Simulation summary

r²SCAN+rVV10 predicts that orthorhombic Al₂Se₂S in Imm2, #44 (remark: without LO-TO splitting) has an ω_max(Γ) of 492 1/cm.

r²SCAN+rVV10 gives Sn2SeS in Pmn21 (remark: without LO-TO splitting) an ω_max(Γ) of 263 1/cm.

DFT (r2SCAN) gives trigonal SrMg₂(PO₄)₂ in P-3, #147 (remark: without LO-TO splitting) an ω_max(Γ) of 1192 1/cm.

DFT (r2SCAN) predicts that monoclinic SrGaTaO₅ in C2/c, #15 (remark: without LO-TO splitting) has an ω_max(Γ) of 913 1/cm.